Calculated properties

* Ag2BiO4 [P2/m]: DFT-r2SCAN V/N 16.6 A^3/atom
* Sc5Ta3N10 [C2/m]: DFT-r2SCAN V/N 12.1 A^3/atom
* BiRh2Te3 [Pc]: DFT-r2SCAN V/N 23.3 A^3/atom
* GeSe [Pnma], non-spin-polarized: r²SCAN+D4 V/N 25.7 A^3/atom
* CaNiGe [Pnma]: DFT-r2SCAN V/N 17.8 A^3/atom
* Cr2IrNb3O12 [I41md]: r²SCAN+U V/N 11.1 A^3/atom
* AuTh2Nb3O12 [C2/c]: DFT-r2SCAN V/N 13.5 A^3/atom
* MnFeAl2 [I4/mmm]: DFT-r2SCAN V/N 13.4 A^3/atom
* Ac4FeGa3O12 [R-3c]: r²SCAN+U V/N 12.4 A^3/atom
* Be2ZnH6 [Ibam]: DFT-HSE06 V/N 9.0 A^3/atom
* Zr2SnO5 [P21]: DFT-r2SCAN V/N 13.3 A^3/atom
* KCa14B5N15 [P4/m]: DFT-r2SCAN V/N 14.8 A^3/atom